First-principles data

| compound | space group | system | theory | remark | result |
|---|---|---|---|---|---|
| Al1 Co2 Hf1 | No. 225 | (331) surface plane | DFT-r2SCAN | - | workfunction 3.9 eV |
| Al4 Be1 Ni1 O8 | No. 36 | (011) surface plane | r²SCAN+U | - | γ_surf 1.9 J m-2 |
| Mo6 S5 Se3 Th1 | No. 146 | - | DFT-r2SCAN | - | r2SCAN-calculated ε_inf 14.93 |
| AgTi2O5 | Cmcm | bands: r2scan | constrained RPA (on r²SCAN's bands without spin) | - | partially screened Coulomb interaction U of the frontier d bands (cRPA) 1.8 eV; U/W (cRPA, frontier d bands) 1.67; ratio of the intersite electron-transfer energy cost to the hopping-induced orbital broadening 1.38 |
| As1 Cs1 Ge5 La12 O13 Zn6 | No. 6 | - | DFT-HSE06 | - | calculated energy gap 0.4 eV |
| Cd1 O3 Ra2 | No. 62 | - | DFT-HSE06 | - | calculated minimum vertical gap between the valence and conduction bands 3.09 eV; calculated E_g^SOC 2.57 eV |
| Sr7Pd17 | P-43m | neutral Pd vacancy, Pd-rich | DFT-r2SCAN | - | formation energy -0.1 eV |
| Yb4As3 | I-43d | - | DFT-r2SCAN | the magnetic order is undecided | highest magnetic moment on any atom 0.24 μB; saturation magnetisation μ_0M_s 0.00 T; absolute spin polarisation at the Fermi level 0.00 %; magnetic energy difference ΔE = E_other − E_FM (lowest-energy other order) 0.0 meV per magnetic atom |
| Be2 Hg1 Se3 | No. 20 | - | r²SCAN+rVV10 | - | ρ 6.16 g cm⁻³; decomposition energy (negative if stable) 62 meV atom⁻¹; crystal binding energy relative to isolated atoms 3.41 eV per atom |
| Ba4 O4 Rb1 | No. 139 | - | DFT-r2SCAN | - | mean atomic volume 26 Å³/atom |
| Mg2 Zn1 | No. 72 | (211) surface plane | DFT-r2SCAN | - | γ_surf 0.8 J m-2 |
| Cs3Cu2VWTe8 | P-1 | no spin | r²SCAN+rVV10 | - | enthalpy of formation -0.6 eV per atom |
| B6 Ba1 O10 | No. 198 | - | DFT-r2SCAN | - | ρ 2.94 g cm⁻³; decomposition energy (negative if stable) 55 meV atom⁻¹; crystal binding energy relative to isolated atoms 6.66 eV per atom |
| Mo2 O4 Zn1 | No. 227 | - | r²SCAN+U | - | highest magnetic moment on any atom 1.74 μB; saturation magnetisation μ_0M_s 0.00 T; magnetic energy difference ΔE = E_other − E_FM (lowest-energy other order) -226 meV per magnetic atom |
| B2 O6 Sr1 Ti1 | No. 148 | - | r²SCAN+rVV10 | - | shear modulus μ 55 GPa; Young modulus 145 GPa |
| Cd5 In9 Ni21 Sb7 | No. 143 | - | DFT-r2SCAN | - | compression modulus 114 GPa |
| Y8Rh3Pt21 | Fm-3m | - | DFT-r2SCAN | - | compression modulus 182 GPa |
| Bi1 O7 Sb1 Sm2 | No. 20 | - | DFT-r2SCAN | - | enthalpy of formation -2.6 eV per atom |
| B1 Ba1 N1 O1 | No. 161 | (11-20) surface plane | DFT-r2SCAN | a learned potential puts a cut that couldn't be used 0.09 J/m² lower | electron affinity (semilocal DFT) -1.03 eV; semi-local DFT ionization potential (IP) 2.23 eV |
| K2 P1 Pt8 | No. 38 | - | DFT-r2SCAN | - | ρ 13.64 g cm⁻³; decomposition energy (negative if stable) 41 meV atom⁻¹; crystal binding energy relative to isolated atoms 4.89 eV per atom; DOS at E_F 0.58 per eV per atom |
| Ag1 Ba3 O9 Ru2 | No. 194 | (10-12) surface plane | DFT-r2SCAN | - | γ_surf 0.7 J m-2 |
| La1 Mo1 O4 | No. 36 | - | DFT-r2SCAN | - | ρ 6.22 g cm⁻³; decomposition energy (negative if stable) 26 meV atom⁻¹; crystal binding energy relative to isolated atoms 6.37 eV per atom; DOS at E_F 0.22 per eV per atom |
| SnH6C2P2O6 | No. 159 | - | r²SCAN+rVV10 | - | ρ 2.47 g cm⁻³; decomposition energy (negative if stable) -7 meV atom⁻¹; crystal binding energy relative to isolated atoms 4.63 eV per atom |
| AuGe7V16O48 | P1 | - | r²SCAN+U | - | decomposition energy (negative if stable) 79 meV atom⁻¹ |